Simulation summary

DFT (PBE) run on LuLaTe6, sheet, +1.5% biaxial strain in its plane (remark: doubtful) finished: average DOS within approximately ±0.2 eV of the Fermi level = 0.298 states/eV per atom
WC run on PdRuSi (P-62m), +2% (0001) biaxial strain finished: average DOS within approximately ±0.2 eV of the Fermi level = 0.894 states/eV per atom, spin polarisation near the Fermi level = -8.56 %, largest local spin magnetic moment μ_spin = 0.231 Bohr magnetons
DFT (r2SCAN) run on GaBNP (P3m1) finished: average DOS within approximately ±0.2 eV of the Fermi level = 0.140 states/eV per atom
DFT (PBE) run on CaPt5 (P6/mmm) finished: average DOS within approximately ±0.2 eV of the Fermi level = 0.623 states/eV per atom
DFT (PBEsol) run on MnCoPtNi (Pmmm) (remark: doubtful) finished: average DOS within approximately ±0.2 eV of the Fermi level = 1.116 states/eV per atom, Fermi-surface average of vF = 2.549 10⁵ m/s, spin polarisation near the Fermi level = 32.87 %
LAK run on PtPdGeSi (Pmn2_1) finished: average DOS within approximately ±0.2 eV of the Fermi level = 0.216 states/eV per atom
LAK run on Ca2TiTaO6 (P4/mmm), at 12 GPa finished: average DOS within approximately ±0.2 eV of the Fermi level = 0.191 states/eV per atom
DFT (PBE) run on Fe2Co2Ni (C2/m), at 5 GPa finished: average DOS within approximately ±0.2 eV of the Fermi level = 0.941 states/eV per atom, spin polarisation near the Fermi level = -61.23 %, largest local spin magnetic moment μ_spin = 2.557 Bohr magnetons